Calculations on the reaction Al(CH$_3$)$_3$* → Al(CH$_3$)$_2$* + CH$_3$* on the Al/Sc termination of Al$_3$Sc(111) precovered by Br at 7.7 per nm² (surface cell area 1.16 nm²) with rev-vdW-DF2 yield an Al-C bond length in the transition state (breaking bond) of 2.43 Å, a ν‡ (magnitude of the imaginary frequency, fixed slab) of 68 cm^-1, a total net Bader charge of the adsorbed species in the TS geometry of -0.23 e and a zero-point vibrational energy correction to the forward reaction barrier of 0.05 eV.